Computed values

We ran r2SCAN+rVV10 on the Rh(001)/corundum-structured Ga2O3(11−20) interface and found that its interface spacing is 1.68 Å.
When the a-Al2O3–largely disordered Al interface, interfacial oxygen 7 nm⁻² is calculated with r2SCAN with HSE06 band edges (remark: a learned potential made the glass; doubtful), the p-type SBH is 5.108 eV.